First-principles data

According to DFT-r2SCAN, Sb replacing Bi (site 2 of 2) in Bi$_2$IrLiO$_6$ in No. 146 (1 in 6) has a lattice parameter a of 5.546 Å, a length of lattice vector c of 14.19 Å, an avg. dopant–NN distance (6 neighbors) of 2.065 Å and a relative change in mean atomic volume of -0.176 %. At the TM level, BaSrTiMnSe6 in P3m1 shows a magnetic moment per atom of 0.28 Bohr magnetons per atom. At the PET-OMat-S (machine-learned potential) level, ordered Sn$_{0.25}$Ge$_{0.75}$ in No. 25 shows an average volume per atom of 27.0 Å3/atom. At the DFT-r2SCAN level, Au replacing Ir in Al$_3$IrMg$_2$ in No. 166 (1 in 8) shows a substitution energy E$_{sub}$ of 1.43 eV. According to DFT-HSE06, ordered Hf$_{0.5}$Zr$_{0.5}$TiAs in No. 63 has an average volume per atom of 17.3 Å3/atom. According to DFT (LDA), the (11-20) surface of HfTa2NbC4 in R3m (4.8 Å film) has a calculated band-gap energy of 0.00 eV. According to DFT-r2SCAN, the (101) surface of EuAgSeF in P4/nmm (11.1 Å film) has an electronic density of states near the Fermi level (within about 0.2 eV) of 1.669 states/eV per atom, a spin polarization around the Fermi energy of 98.75 % and a largest local magnetic moment (spin contribution) of 6.554 Bohr magnetons. At the HSE03 level, a slab model of the (110) surface of BiMnO$_4$ (about 8 Å thick (on the ordered crystal's own axes), with Se for the outermost O) shows a largest local magnetic moment (spin contribution) of 3.244 Bohr magnetons. According to MS0, ordered In$_{1.5}$Ga$_{0.5}$ScP$_3$ in No. 21 has a ΔH$_f$ of -0.53 eV atom⁻¹. According to HISS, W replacing vanadium in Rh$_6$VZr in No. 123 (1 in 4) has an electronic density of states near the Fermi level (within about 0.4 eV) of 0.398 states/eV per atom. At the DFT-HSE06 level, Cd replacing Al in LuAP in No. 74 (1 in 8) shows a calculated widest DOS gap near the Fermi level E$_F$ of 4.832 eV, a calculated electronic gap between occupied and empty levels of 0.675 eV, a total magnetic moment per cell of 1 Bohr magnetons and a largest local magnetic moment (spin contribution) of 0.167 Bohr magnetons. At the DFT-PBEsol level, a slab model of the (100) surface of GeRh$_2$ (about 11 Å thick, with Co for the outermost Rh) shows a calculated band-gap energy of 0.00 eV. At the r²SCAN+SOC level, a (100)-oriented surface of AuMgZn$_2$ in No. 119 (8.1 Å film) (remark: doubtful) shows an electronic density of states near the Fermi level (within about 0.2 eV) of 0.280 states/eV per atom. According to r²SCAN+D3(BJ), a neutral Cd vacancy defect (site 2 of 2) in Cd$_2$MgO$_6$Zn$_3$ in No. 6 (24-atom cell) has a total magnetic moment per cell of 2 Bohr magnetons and a largest local magnetic moment (spin contribution) of 0.527 Bohr magnetons. At the DFT-r2SCAN level, a neutral Ni vacancy (4-fold site) in Y2RuNi3Ga4 in P-4m2 (30-atom cell, from the pure elements) shows a formation energy E$_f$ of 1.43 eV. At the r²SCAN+D3(BJ)-ATM level, a neutral Ti vacancy defect (site 3 of 4) in C$_3$Ti$_5$V in No. 65 (36-atom cell) shows an electronic density of states near the Fermi level (within about 0.4 eV) of 0.652 states/eV per atom. According to DFT-r2SCAN, a neutral Mn vacancy defect in Al$_5$Mn$_2$Y in No. 139 (32-atom cell) has a mean outward relaxation of the nearest neighbours around the defect of -0.022 Å and a largest atomic shift in the host crystal of 0.119 Å. According to DFT-PBEsol, Ga$_2$Pt$_2$Rh in No. 164 has a K$_0$ of 191 GPa. At the DFT-HSE06 level, N replacing O (next to 1 Be) in BeK$_2$O$_2$ in No. 14 (1 in 16) (remark: doubtful) shows a calculated widest DOS gap near the Fermi level E$_F$ of 2.870 eV. According to HISS+SOC, a (010)-oriented surface of AgNbRb$_2$S$_4$ in No. 70 (10.1 Å film) has an ionization energy of 5.79 eV. According to DFT-HSE06, Ta replacing Hf in Hf$_4$InSn in No. 124 (1 in 16) (remark: doubtful: it includes the strain energy of another functional's geometry) has a substitution energy E$_{sub}$ of 0.62 eV. At the DFT-HSE06 level, a (010)-oriented surface of Al$_2$B$_2$GaN$_5$ in No. 44 (7.1 Å film) shows a surface energy of 2.98 J/m². According to vdW-DF3-opt1, a (110)-oriented surface of CaInLaZn in No. 216 (5.3 Å film) (remark: doubtful: it includes the strain energy of another functional's geometry) has a surface energy of 0.84 J/m². According to DFT-PBEsol, Au replacing Zn (8-fold site) in Ca$_4$SnZn$_3$ in No. 166 (1 in 12) has a substitution energy E$_{sub}$ of -1.11 eV. At the r²SCAN+SOC level, Ca replacing Pt in moncheite (platinum ditelluride) (1 in 18) (remark: doubtful: it includes the strain energy of another functional's geometry) shows a substitution energy E$_{sub}$ of -1.37 eV. At the DFT-r2SCAN level, a neutral Ru antisite on the P site in P$_2$RuSc$_6$ in No. 157 (27-atom cell) shows an electronic density of states near the Fermi level (within about 0.4 eV) of 0.895 states/eV per atom. According to DFT-HSE06, Pt replacing Ag (next to 3 Ga and 6 Sc) in AgGaSc in No. 157 (1 in 9) has a substitution energy E$_{sub}$ of -2.82 eV. According to SCAN+rVV10, the (110) surface of Ga3PAs2 in C2221 (15.9 Å film) has an ionization energy of 5.08 eV. According to DFT-PBEsol, Au$_5$CuSn$_6$ in No. 162 has an electronic density of states near the Fermi level (within about 0.4 eV) of 0.356 states/eV per atom. At the DFT-r2SCAN level, a (100)-oriented surface of In$_5$Sr in No. 65 (4.7 Å film) (remark: doubtful) shows a work function Φ of 3.67 eV. At the MEAM (force field) level, CrFe$_5$Ni$_6$ in No. 12 shows an average volume per atom of 11.5 Å3/atom. According to optPBE-vdW, S substituting for Te (site 3 of 3) in HfZr2Se3Te3 in P3m1 (1 in 12) (remark: doubtful: it includes the strain energy of another functional's geometry) has a substitution energy E$_{sub}$ of -1.27 eV.